Computed values

Within r2SCAN, GaNiO3 in #148 is found to have a magnetization M of 0.20 μB per atom.

Within optB88-vdW, an isolated sheet of AgP2S6V in #13 (1 layer) (remark: not the ground state) is found to have a magnetization M of 0.20 μB per atom.

Heusler AlFe2Ti was studied in TM, where its magnetization M equals 0.23 μB per atom. Experiment gives AlFe2Ti (phase not stated) a saturation moment per atom of 0.0275 μB (4.2 K).

Within HISS, the (010) facet of Ni7Zn3 in #12 (5.4 Å film) (remark: doubtful: the cells may be in different spin or electronic states, so their differences needn't come from the stated change) is found to have a magnetization M of 0.65 μB per atom.

Within LDA, Li2UN2 in P-3m1 is found to have a magnetization M of 0.28 μB per atom.

The (100) facet of LaNiO4Sr in #107 (3.8 Å film) was studied in HSE12, where its magnetization M equals 0.14 μB per atom.

A sheet of MnPt2Se6 in C2/m (1 layer) was studied in HLE16, where its magnetization M equals 0.33 μB per atom.

The (110) facet of beta-nickel(II) pyrophosphate (14.9 Å film) was studied in r2SCAN (remark: not the ground state), where its magnetization M equals 0.36 μB per atom.

The (101) surface of Fe5Pt3Pd2 in P4/mmm (10.6 Å film) was studied in HSE06, where its magnetization M equals 1.84 μB per atom.

Mn8Ga3Ge in Amm2 was studied in HISS, where its magnetization M equals 2.67 μB per atom.

FeRh4Sn2Zn in #123 was studied in HSE06, where its magnetization M equals 0.54 μB per atom.

The (10-10) facet of CsI3Ni in #194 (6.8 Å film) was studied in HSE06 (remark: not the ground state), where its magnetization M equals 0.40 μB per atom.

The (110) facet of rocksalt neptunium monotelluride (10.8 Å film) was studied in r2SCAN, where its magnetization M equals 2.32 μB per atom.

Within SCAN+rVV10, Co5V in #65 (remark: doubtful) is found to have a magnetization M of 1.06 μB per atom.

Within r2SCAN, the (110) facet of cesium silver iron chloride double perovskite (14.3 Å film) (remark: not the ground state) is found to have a magnetization M of 0.50 μB per atom.

The (010) facet of HfO4V in #13 (5.1 Å film) was studied in r2SCAN, where its magnetization M equals 0.17 μB per atom.

Co2Ag in P-3m1 was studied in HSE06, where its magnetization M equals 1.36 μB per atom.

A (11-20) surface slab of nickel trifluoride (NiF3) (about 10 Å thick, with Cl for the outermost F) was studied in r2SCAN, where its magnetization M equals 0.38 μB per atom.

IrTe6V2 in #12 was studied in r2SCAN, where its magnetization M equals 0.39 μB per atom.

Within mBEEF, the (100) surface of CaMnAsH in P4/nmm (3.8 Å film) is found to have a magnetization M of 0.91 μB per atom.

Within HSE06+D3(BJ), Mo2S6Se2TaV in #6 is found to have a magnetization M of 0.16 μB per atom.

Within HSE12s, the (100) facet of Ag3MnS4 in #121 (8.4 Å film) is found to have a magnetization M of 0.25 μB per atom.

A (110) surface slab of Al2FeMn (about 8 Å thick) was studied in r2SCAN (remark: doubtful), where its magnetization M equals 1.36 μB per atom.

Within HSE06, the (110) surface of In2V2O7 in C2/m (15.4 Å film) is found to have a magnetization M of 0.06 μB per atom.